{"formula": "tetragonal Mo5Si3", "xc": "r2SCAN with the coupling to phonons", "electronic heat capacity coefficient calculated with r2SCAN, after any correction for spin-orbit interaction [mJ/(mol K²)]": 13.48}
{"formula": "Heusler ScPd2Al", "sg": "Fm-3m", "case": "spin-orbit: if heavy", "xc": "r2SCAN with the coupling to phonons", "electronic heat capacity coefficient calculated with r2SCAN, after any correction for spin-orbit interaction [mJ/(mol K²)]": 6.64}
{"formula": "C6 Ca1", "sg": "P6/mmm", "case": "spin-orbit: if heavy", "xc": "r2SCAN with the coupling to phonons", "electronic heat capacity coefficient calculated with r2SCAN, after any correction for spin-orbit interaction [mJ/(mol K²)]": 7.59}
{"formula": "Te3 Ti1", "sg": "P21/m", "xc": "Eliashberg theory (on r2SCAN's linear response, with PBEsol's spin-orbit correction)", "electronic heat capacity coefficient calculated with r2SCAN, after any correction for spin-orbit interaction [mJ/(mol K²)]": 5.47, "superconducting transition temperature from anisotropic Eliashberg theory in r2SCAN, including any correction for spin-orbit coupling [K]": 2.3, "electron-phonon coupling constant": 0.63, "isotropic Eliashberg T_c [K]": 1.7, "defect-free London length λ_L calculated with r2SCAN, including the spin-orbit correction if any [nm]": 83, "coherence length ξ of the defect-free superconductor [nm]": 268}
{"formula": "Ga1 Sc1", "sg": "Pm-3m", "case": "spin-orbit: if heavy", "xc": "r2SCAN with the coupling to phonons", "electronic heat capacity coefficient calculated with r2SCAN, after any correction for spin-orbit interaction [mJ/(mol K²)]": 2.28}
{"formula": "In3 S4", "sg": "Fd-3m", "case": "spin-orbit: if heavy", "xc": "r2SCAN with the coupling to phonons", "electronic heat capacity coefficient calculated with r2SCAN, after any correction for spin-orbit interaction [mJ/(mol K²)]": 12.92}
{"formula": "Mo3 Si3 Tc2", "sg": "Fmmm", "xc": "r2SCAN with the coupling to phonons", "electronic heat capacity coefficient calculated with r2SCAN, after any correction for spin-orbit interaction [mJ/(mol K²)]": 25.16}
{"formula": "Pd3 Se2", "sg": "R32", "xc": "r2SCAN with the coupling to phonons", "electronic heat capacity coefficient calculated with r2SCAN, after any correction for spin-orbit interaction [mJ/(mol K²)]": 5.43}
{"formula": "Al3 Zr5", "sg": "P-3m1", "case": "spin-orbit: if heavy", "xc": "r2SCAN with the coupling to phonons", "electronic heat capacity coefficient calculated with r2SCAN, after any correction for spin-orbit interaction [mJ/(mol K²)]": 20.60}
{"formula": "YZr2N3", "sg": "P-3m1", "case": "spin-orbit: if heavy", "xc": "r2SCAN with the coupling to phonons", "electronic heat capacity coefficient calculated with r2SCAN, after any correction for spin-orbit interaction [mJ/(mol K²)]": 6.11}